amorphous Si3N4 with 4.3 NH2 and 4.3 NH per nm², reaction MeSO3H → O3SMe* + H* (by O-H scission, opening one of the surface's Si-N bonds; MeSO3H = methanesulfonic acid), 1.16 nm² cell by optB88-vdW//r²SCAN+rVV10 (remark: not checked against measurements; its edge-sharing tetrahedra may be unusually reactive; one patch of a glass that a learned potential made; the slab has a lower form) => ΔE_rxn (separated reactants → adsorbed products) -1.38 eV
interstitial O2 molecule in InGaZnO4 (amorphous), void-adjacent site, q = 0 geometry: triplet O2, d(O–In) = 2.63 Å, no metal bond on the second O by r²SCAN (remark: a learned potential made the glass; not checked against measurements, and a related check on crystals missed; one site in one model) => E_CBM - E(0/2−) 0.18 eV, E_CBM - E(0/−) 0.02 eV, E_CBM - E(−/2−) 0.33 eV
gaseous BCl3(OH2), name: aquatrichloroboron by ωB97M-V//ωB97X-D3(BJ) => weight of Cl-centered 3p orbitals in the fragmented anion's excess-electron orbital 99 %, RMS radius of the excess-electron orbital in the fragmented anion 2.1 angstrom
Mo(110), with half a layer of O in threefold hollows (2×1), C atom (bonded to 2 H and 2 C; one of 2 alike) of intact adsorbed BuOH, coverage 0.89 per nm² by r²SCAN ΔSCF on r²SCAN+rVV10 geometries (remark: not checked against measurements) => initial-state part of the C 1s shift (relative to C bonded to 2 H and 2 C in gaseous BuOH, 1.52 and 1.52 Å from its heavy neighbours, after adding the adsorbate-free surface's work function) 1.26 eV